Computed values

Pd2SeTe (P-6m2), -2% equibiaxial strain in (0001) / r²SCAN / DOS near EF (about ±0.2 eV) 0.521 states/eV per atom
Cr3Si-type Nb3Sb, +2% equibiaxial strain in (111) / LDA / DOS near EF (about ±0.2 eV) 0.609 states/eV per atom